First-principles data

r²SCAN run on W3NbSe7Te in P3m1 finished: density of states within about 0.4 eV of the Fermi level = 0.269 states/eV per atom
optB88-vdW run on ordered Sn0.4Si0.1Ge0.5 in Cm, indium incorporated on the tin sublattice (site 2 of 4), 1 in 12 finished: density of states within about 0.4 eV of the Fermi level = 0.127 states/eV per atom
PBEsol run on Ir6WNb in P-6m2 finished: density of states within about 0.4 eV of the Fermi level = 0.458 states/eV per atom
HISS run on W2La3N6 in I4/mmm finished: density of states within about 0.4 eV of the Fermi level = 0.257 states/eV per atom